Calculations on La2RuAl3 (R-3m) with r2SCAN yield an occupation n_3p per Al atom of 2.0 and an occupied Al 3p band centre relative to EF of -2.59 eV.
With HSE06, we obtain for orthorhombic perovskite KCdF3 a computed band gap Eg of 5.4 eV.
With r2SCAN, we obtain for Y11Ni4In9 (Cmmm) a Fermi-level DOS projected onto Y 4d orbitals (per eV per Y atom) of 0.68, a Fermi-level DOS projected onto Ni 3d orbitals (per eV per Ni atom) of 0.26, a Fermi-level DOS projected onto In 5s orbitals (per eV per In atom) of 0.032 and a Fermi-level DOS projected onto In 5p orbitals (per eV per In atom) of 0.27.
With r2SCAN, we obtain for Mn5B3 (I4/mcm) an imaginary part of the dielectric constant due to interband transitions at 3 eV of 17 and an imaginary part of the dielectric constant due to interband transitions at 5 eV of 10.